Simulation summary

Compound; Space group; Case; Method; Remark; Result
BaMgO2; P3121, No. 152; -; PBEsol; -; volume 16.7 Å³/atom
SrCaGe2Se4; P2/m; -1.2% biaxial strain in the (001) plane; optB88-vdW; -; volume 25.7 Å³/atom
InGa2Al3Sb6; P3m1, No. 156; -; vdW-DF3-opt2; -; energy of formation -0.12 eV/atom
Sn7S2Se2Te3; R-3m, No. 166; -; LDA; doubtful: it includes the strain energy of another functional's geometry; energy of formation -0.37 eV/atom
BeHg2Zn2Se5; I-4m2, No. 119; -; r2SCAN+rVV10; -; computed band gap 0.80 eV
Zn6S5Se; R3m; -; r2SCAN+D3(BJ)-ATM; doubtful: it includes the strain energy of another functional's geometry; energy of formation -0.99 eV/atom
MgIr2Al3; P4/mmm, No. 123; -; PBEsol; without LO-TO splitting; top optical phonon 405 cm-1
Al5C3N; P63mc, No. 186; -2% biaxial strain in the (0001) plane; PBEsol; -; "energy relative to the unstrained cell 12.89 meV/atom; mean in-plane stress, positive in tension -9.492 GPa"
TiNb2Ga; P42/mmc, No. 131; on the lattice of TiNb2Sn; HSE06; -; density of states within about 0.2 eV of the Fermi level 0.995 states/eV per atom
KIBr; C2/m, No. 12; -; mBEEF; -; volume 45.2 Å³/atom
MgCdO2; R3m, No. 160; -; r2SCAN; -; "density 5.020 g/cm³; mean distance to the nearest neighbour 2.022 Å; lattice constant a 3.370 Å; lattice constant c 17.02 Å; shortest distance from Cd to another atom 2.166 Å"
CdZnSeTe; Pmm2, No. 25; -; r2SCAN; -; "lowest optical phonon at the zone centre (negative if imaginary) 47.71 cm⁻¹; mean lattice thermal conductivity at 300 K 5.946 W/(m K); mean lattice thermal conductivity at 300 K with a single isotope of each element 6.076 W/(m K)"